DFT results

[PET-OMat-S (machine-learned potential)] rhombohedral Co2Pd2Ni (R3m, rhombohedral): lowest ω_opt(Γ) (< 0 if imaginary) = 66.41 1/cm